{"formula": "wolframite-type scandium tantalate", "xc": "PBE", "remark": "doubtful: it includes the strain energy of another functional's geometry", "formation energy from the elements [eV atom⁻¹]": -3.19}
{"formula": "TaW3", "sg": "Cmmm", "xc": "rev-vdW-DF2", "density of states within about 0.2 eV of the Fermi energy [states/eV per atom]": 0.372, "average vF [10⁵ m/s]": 7.542}
{"formula": "ZrTiSi2(010) surface", "sg": "Pmn21", "case": "t_film = 20.3 Å", "xc": "PET-MAD-S 1.6 (machine-learned potential)", "surface formation energy [J/m²]": 2.64}
{"formula": "MoSeTe", "case": "neutral Te monovacancy (V_Te) (site 2 of 2) in a sheet, cell size N_atoms = 36", "xc": "PBEsol", "remark": "doubtful", "work function [eV]": 4.93}
{"formula": "Sr2CN2Cl2(100) surface", "sg": "C2/m", "case": "t_film = 14.3 Å", "xc": "HSE06@PBE", "calculated band gap [eV]": 4.43}
{"formula": "GeBiSbTe4", "case": "Sn substituting for Sb (Sn_Sb) in a sheet, 1 out of 4", "xc": "PBE", "remark": "doubtful: it includes the strain energy of another functional's geometry", "ΔE_sub [eV]": -0.16}
{"formula": "beta-cesium chromium trichloride(100) surface", "case": "t_film = 6.2 Å", "xc": "PBEsol+U", "remark": "not the ground state; doubtful: it includes the strain energy of another functional's geometry", "surface formation energy [J/m²]": 0.11}
{"formula": "NaTl", "sg": "Fd-3m", "case": "(001) surface, 15.0 Å film", "xc": "PBEsol", "⟨dNN⟩ [angstrom]": 3.264, "geometric slab thickness excluding atomic radii [angstrom]": 13.89, "min. internuclear distance [angstrom]": 3.229}
{"formula": "Zr4Al2CN", "sg": "P-3m1", "case": "neutral N vacancy, 32-atom cell", "xc": "rev-vdW-DF2", "density of states within about 0.4 eV of the Fermi energy [states/eV per atom]": 0.505}
{"formula": "titanium dioxide(B)", "sg": "C2/m", "case": "(100)-oriented surface, t_film = 11.7 Å", "experiment": "bulk TiO2 (anatase, I41/amd): smallest direct gap = 3.5 eV", "xc": "LDA", "calculated minimum direct energy gap [eV]": 2.938}
{"formula": "Na2SbPN4", "sg": "I-4", "xc": "PBEsol", "theoretical density [g cm⁻³]": 4.057, "⟨dNN⟩ [angstrom]": 1.892, "lattice parameter a [angstrom]": 5.281, "lattice parameter c [angstrom]": 7.476, "avg. distance from P to its 4 NNs [angstrom]": 1.658}
{"formula": "MgCdSn2P4", "sg": "I-4", "case": "Sb substituting for Cd (Sb_Cd), 1 out of 4", "xc": "PBEsol", "calculated HOMO-LUMO gap [eV]": 0.000}
{"formula": "CoCu", "sg": "R-3m", "case": "(11-20) surface, 8.6 Å film", "xc": "PET-OMat-S (machine-learned potential)", "surface formation energy [J/m²]": 2.01}
{"formula": "TiHfO4", "sg": "F-43m", "case": "Ag substituting for Hf (Ag_Hf), 1 out of 4", "xc": "PBE", "net spin magnetic moment per cell [Bohr magnetons]": 3, "maximum spin magnetic moment on a single atom [Bohr magnetons]": 0.879}
{"formula": "InAlAsBi", "sg": "Pm", "case": "neutral native As interstitial (As_i), pure-element reservoirs, 32-atom supercell", "xc": "PW91", "remark": "doubtful: it includes the strain energy of another functional's geometry", "ΔEf [eV]": 1.46}
{"formula": "HfTiSn2S8", "sg": "P3m1", "case": "neutral S vacancy (site 4 of 8), 36-atom cell, from the pure elements", "xc": "PBE+D3(BJ)", "ΔEf [eV]": 1.80}
{"formula": "KNaTe", "sg": "F-43m", "xc": "PBE", "static dielectric constant": 7.7}
{"formula": "Mn2Fe3", "sg": "Fmmm", "case": "(001) surface, 9.9 Å film", "xc": "PBEsol", "⟨dNN⟩ [angstrom]": 2.385, "geometric slab thickness excluding atomic radii [angstrom]": 7.851, "min. internuclear distance [angstrom]": 2.383}
{"formula": "face-centered cubic cesium", "experiment": "Cs (Im-3m): density = 1.9 g/cm³ (at STP)", "xc": "PBEsol", "lattice parameter a [angstrom]": 7.596, "theoretical density [g cm⁻³]": 2.014, "⟨dNN⟩ [angstrom]": 5.371, "min. internuclear distance [angstrom]": 5.371}
{"formula": "Sc2In2AlN5", "sg": "Imm2", "xc": "LDA", "remark": "doubtful: it includes the strain energy of another functional's geometry", "formation energy from the elements [eV atom⁻¹]": -1.17}
{"formula": "MnFePdNi(110) surface", "sg": "P4mm", "case": "t_film = 5.7 Å", "xc": "optB88-vdW", "work function [eV]": 4.46}
{"formula": "WMoN2", "sg": "P63/mmc", "case": "C substituting for N (C_N), 1 out of 16", "xc": "vdW-DF2", "density of states within about 0.4 eV of the Fermi energy [states/eV per atom]": 0.354}
{"formula": "rocksalt scandium nitride(110) surface", "case": "t_film = 6.3 Å", "xc": "PBEsol", "⟨dNN⟩ [angstrom]": 2.069, "geometric slab thickness excluding atomic radii [angstrom]": 4.488, "min. internuclear distance [angstrom]": 2.066}
{"formula": "L10 CuNi", "xc": "rev-vdW-DF2", "calculated band gap [eV]": 0.00}